Computed values

HISS gives a silicon vacancy close to the interface between a SiO2 overlayer and 4H-SiC(11-20) (interface 1, 2.3 Å deep in SiC (4H polytype), site with C coordination number 4) (remark: one site in one model; shallow levels aren't counted; the defect moves or rebonds away from this site; its rebonding leaves an atom further out short of a bond; a broken-symmetry spin state) an equilibrium charge state for EF = E_VBM of 4H-SiC of 2 e and a stable charge q for a Fermi energy at the 4H-SiC conduction-band edge of -3 e.